First-principles data

According to dielectric-dependent r2SCAN hybrid on r2SCAN geometries, interstitial Li at the 90° Shockley partial in Si (space group Fd-3m) (Burgers vector 1/6⟨112⟩, line along ⟨110⟩, glide plane (111), core structure: glide set, with the double-period reconstruction, one defect per 15.4 Å of line) (remark: the same calculation in r2SCAN missed its lab check) has a binding energy to the dislocation (positive if they attract, charge +1) of 0.32 eV.

According to HSE06 on r2SCAN geometries, In substituting for Si at the 90° Si-core basal Shockley partial in SiC (space group P6_3mc) (4H polytype, Burgers vector 1/3⟨1-100⟩, line along ⟨11-20⟩, glide plane (0001), core structure: glide set, with the single-period reconstruction, one defect per 12.3 Å of line) (remark: the same calculation in r2SCAN missed its lab check in Si; the clean core has a lower form, which was corrected for) has a binding energy to the dislocation (positive if they attract, charge -1) of 1.03 eV.

According to DFT-r2SCAN, V_P at the In core of the perfect 60° dislocation in InP (space group F-43m) (Burgers vector 1/2⟨110⟩, line along ⟨110⟩, glide plane (111), core structure: glide set, with a 5/7 ring and a single period, one defect per 16.7 Å of line) (remark: this method missed its lab check in Si) has a binding energy to the dislocation (positive if they attract, charge 0) of 1.41 eV.

At the HSE06 on r2SCAN geometries level, H_i at the 30° Shockley partial in C (space group Fd-3m) (Burgers vector 1/6⟨112⟩, line along ⟨110⟩, glide plane (111), core structure: glide set, with its core atoms paired along the line, one defect per 10.1 Å of line) (remark: the same calculation in r2SCAN missed its lab check in Si; the core shifts or is rebuilt, so it depends on the defects' spacing) shows a binding energy to the dislocation (positive if they attract, charge 0) of 3.10 eV, a binding energy to the dislocation (positive if they attract, charge +1) of 2.33 eV and a binding energy to the dislocation (positive if they attract, charge -1) of 3.89 eV.

According to dielectric-dependent r2SCAN hybrid on r2SCAN geometries, Mg replacing Ga at the As-core Frank partial of vacancy type in GaAs (space group F-43m) (b = 1/3⟨111⟩, line direction ⟨110⟩, stacking fault on (111), lowest-energy core structure found, one defect per 16.0 Å of dislocation line) (remark: the same calculation in r2SCAN missed its lab check in Si; includes the potential of a charged line, which depends on the cell) has a binding energy to the dislocation (positive if they attract, charge -1) of 0.91 eV.

According to dielectric-dependent r2SCAN hybrid on r2SCAN geometries, P-site Si at a perfect (undissociated) screw dislocation in GaP (space group F-43m) (Burgers vector 1/2⟨110⟩, line along ⟨110⟩, core structure: glide set, reconstructed with a double period, one defect per 15.4 Å of line) (remark: the same calculation in r2SCAN missed its lab check in Si) has a binding energy to the dislocation (positive if they attract, charge -1) of 0.76 eV.

At the DFT-r2SCAN level, B on Ga's site at the Sb core of the 30° Shockley partial in GaSb (space group F-43m) (Burgers vector 1/6⟨112⟩, line along ⟨110⟩, glide plane (111), core structure: glide set, with its core atoms paired along the line, one defect per 17.3 Å of line) (remark: this method missed its lab check in Si) shows a binding energy to the dislocation (positive if they attract, charge 0) of 0.25 eV.

At the DFT-PBEsol level, Re substituting for W at a ⟨100⟩ edge dislocation in W (space group Im-3m) (b = ⟨100⟩, line direction ⟨011⟩, slip plane (011), defect spacing of 8.9 Å along the line) (remark: the same calculation in r2SCAN missed its lab check) shows a binding energy to the dislocation (positive if they attract) of 0.76 eV.